Calculated properties

According to B3LYP-D4/C-PCM, the third transition state in the aqueous cleavage of the Si-Si bond of Si(OH)3-SiH3 (a cluster model of silicon) by F⁻ (2 further explicit waters, etchant at 1 mol/L, associative path; at this point: H transfer) has a Si-Si distance (bond to the leaving group) of 4.041 Å and a magnitude of the imaginary frequency of 795 cm-1.